| Compound | Symmetry | Theory | Reflectivity (450 nm) [%] | Reflectivity (550 nm) [%] | Reflectivity (633 nm) [%] | Reflectivity (650 nm) [%] |
|---|---|---|---|---|---|---|
| CaLaMgZn | F-43m | r2SCAN | 53 | 68 | 59 | 58 |
| Ru₃Ir₅ | Pmm2, orthorhombic | r2SCAN | 71 | 67 | 65 | 65 |
| Y₆Ag₅In | Cmmm, orthorhombic | r2SCAN | 35 | 44 | 47 | 48 |
| Sc₃Pt₃CuGe₂ | P6̄2m, hexagonal | r2SCAN | 46 | 46 | 43 | 44 |